First-principles data

TaWTi6C8 (space group P2/m) by DFT (LDA) (remark: doubtful: it includes the strain energy of another functional's geometry) → excess enthalpy over a mechanical mixture of R-3m WTi3C4 and R-3m TaTi3C4 0.104 meV atom⁻¹